Calculated properties

Pt5Al (space group C2/m)
functional: DFT (r2SCAN)
E_form: -0.5 eV/atom

CuAgBa₂ (space group No. 160), neutral vacant Ba site (VBa) (site 1 of 2), 28-atom simulation cell
functional: DFT (PBEsol)
near-Fermi-level density of states (DOS, window half-width ≈ 0.4 eV): 0.759 states/eV per atom

layered NbLiO₂, Sb at the Nb position (SbNb), 1 of 8 replaced
functional: hybrid DFT (HSE06)
remark: doubtful: it includes the strain energy of another functional's geometry
substitutional energy: 7.0 eV

In₂Ag₄Au₅(1 0 0) surface (space group No. 55), film thickness 10.5 Å
functional: hybrid DFT (HSE06)
remark: doubtful: it includes the strain energy of another functional's geometry
specific surface energy: 0.8 J/m^2

LaNiAl (space group P21/c), Zn substituting for Al, 1 in 8
functional: vdW-DF-C09
near-Fermi-level density of states (DOS, window half-width ≈ 0.4 eV): 0.635 states/eV per atom

In₆TeSeF₁₄ (space group No. 8)
functional: rev-vdW-DF2
m_e*: 0.51 m_0

Ni₄Pd(1 1 0) surface (space group No. 87), film thickness 8.0 Å
functional: DFT (r2SCAN)
net magnetization: 0.7 Bohr magnetons per atom

SnCdPb₃S₅(112̄0) surface (space group No. 160), film thickness 4.1 Å
functional: vdW-DF2
CBM depth below vacuum: 3.5 eV